First-principles data

Q: What does optB88-vdW//r²SCAN+rVV10 give for methoxo(methyl)bis(methylcyclopentadienyl)hafnium adsorbed on a full inhibitor layer of 3-hexyne (bound by hexyne → C6H9* + ½ H2; 3.2 per nm²), less one molecule per cell, on bare Ru(0001) surface (cell footprint 1.57 nm²) (remark: not checked against measurements)?
A: The E_ads of the molecule (negative = bound) is -0.81 eV.

Q: What does optB88-vdW//r²SCAN+rVV10 give for MoO2Cl2 adsorbed on a full inhibitor layer of butylamine (bound by BuNH2 → C4H11N*; 1.7 per nm²) on a-Si3N4 with an areal density of 4.3 per nm² for NH2 and 4.3 per nm² for NH (cell footprint 1.16 nm²) (remark: not checked against measurements; one patch of a glass that a learned potential made; the slab has a lower form)?
A: The E_ads of the molecule (negative = bound) is -1.85 eV.